wurtzite AlN [P63mc], P on Al's site, charge -1, spin 1/2, about Cs symmetry, nucleus: Al with 4 N at 1.87 to 1.90 Å, 6.63 Å from the atom with the most spin, mean of 2 alike
functional: r2SCAN on HSE06 geometries
remark: this charge is never the stable one
quadrupole coupling eQVzz/h of ²⁷Al: 1.99 MHz
net spin on the atom (in its Voronoi cell): 0.002 electrons